Crystal & System & Functional & Remark & Fermi contact term for ⁶⁹Ga [MHz] & ⁶⁹Ga anisotropic hyperfine parameter b (A∥ = a + 2b) [MHz] \\
\hline
gallium mononitride (GaN) & manganese–scandium defect pair (MnGa–ScGa), charge +1, spin 3/2, about Cs symmetry, nucleus: Ga with 4 N at 1.93 to 2.01 Å, 3.15 Å from the atom with the most spin, mean of 2 alike & hybrid DFT (HSE06) & the isotropic part lacks core polarization & 20.7 & 1.24 \\